When a Fe$_{4}$CoAl$_{2}$(0001) slab in R$\bar{3}$m, #166 (11.5 Å thick) is calculated with vdW-DF2, the magnetic moment is 1.23 μB per atom.
When V$_{2}$SnO$_{6}$ in P$\bar{3}$1m, #162 is calculated with HSE06 hybrid DFT, the magnetic moment is 0.22 μB per atom.
We ran DFT-LDA on a free-standing 2D crystal of VSnS$_{2}$Se$_{2}$ in P2/m, #10 (1-layer slab) and found that its magnetic moment is 0.03 μB per atom.
When a Mn$_{2}$FeGa(110) slab in Fm$\bar{3}$m, #225 (4.1 Å thick) is calculated with SOGGA, the magnetic moment is 2.16 μB per atom.
We ran r2SCAN meta-GGA on a SrRuOsO$_{6}$(11$\bar{2}$0) slab in P312, #149 (7.9 Å thick) (remark: doubtful) and found that its magnetic moment is 0.07 μB per atom.
We ran HSE06 hybrid DFT on Zr6VNiO2 in Amm2 and found that its magnetic moment is 0.22 μB per atom.
We ran DFT (PBEsol) on the (001) surface of PuPt in Cmcm (12.7 Å film) and found that its magnetic moment is 2.71 μB per atom.
When a Hf$_{2}$MnRh(110) slab in Fm$\bar{3}$m, #225 (4.5 Å thick) is calculated with r2SCAN meta-GGA, the magnetic moment is 0.54 μB per atom.
When the (110) surface of SrMoF6 in I4/m (8.7 Å film) is calculated with DFT (PBEsol), the magnetic moment is 0.25 μB per atom.
We ran DFT (PBEsol) on a Zr$_{3}$Cr$_{2}$N$_{5}$(100) slab in C2/m, #12 (8.8 Å thick) and found that its magnetic moment is 0.58 μB per atom.
When a Mn$_{6}$Co$_{5}$Ge(010) slab in Cmmm, #65 (12.1 Å thick) is calculated with r2SCAN meta-GGA, the magnetic moment is 2.41 μB per atom.
When a sheet of Ta2CrS6 in C2/m (1 layer) is calculated with PBEsol+SOC, the magnetic moment is 0.28 μB per atom.
We ran DFT (PBEsol) on a Co$_{6}$Cu(001) slab in C2/m, #12 (14.7 Å thick) and found that its magnetic moment is 1.42 μB per atom.
When the (100) surface of BaMnIrAs2 in I-4m2 (7.9 Å film) is calculated with r2SCAN meta-GGA (remark: not the ground state), the magnetic moment is 0.70 μB per atom.
When a Mo$_{2}$IrNiGe$_{2}$(001) slab in P$\bar{4}$m2, #115 (12.6 Å thick) is calculated with HSEsol, the magnetic moment is 0.28 μB per atom.
When a Fe$_{2}$AlSi(110) slab in P4/mmm, #123 (3.9 Å thick) is calculated with r2SCAN meta-GGA, the magnetic moment is 1.18 μB per atom.
When Co$_{6}$Cu$_{2}$AgAl$_{6}$ in Fmmm, #69 is calculated with r2SCAN meta-GGA, the magnetic moment is 0.54 μB per atom.
We ran r2SCAN+rVV10 on a FeSbSe(001) slab in P2$_{1}$/c, #14 (11.3 Å thick) and found that its magnetic moment is 0.57 μB per atom.
When DyY3Ni2Ge6 in P6/mmm is calculated with DFT (PBEsol), the magnetic moment is 0.39 μB per atom.
When MgCu$_{3}$O$_{4}$ in Cmmm, #65 is calculated with HSE06 hybrid DFT, the magnetic moment is 0.38 μB per atom.
When an Ir$_{2}$MnTe$_{6}$(010) slab in C2/m, #12 (5.9 Å thick) is calculated with r2SCAN meta-GGA, the magnetic moment is 0.41 μB per atom.
We ran r2SCAN meta-GGA on Zr3Fe2Ir in P4/mmm and found that its magnetic moment is 0.21 μB per atom.
When a HfVO$_{4}$(001) slab in P2$_{1}$/c, #14 (9.7 Å thick) is calculated with vdW-DF, the magnetic moment is 0.17 μB per atom.
When a (11$\bar{2}$0) slab of Zr$_{3}$O (around 11 angstroms thick, outermost zirconium swapped out for titanium) is calculated with DFT (PBEsol), the magnetic moment is 0.22 μB per atom.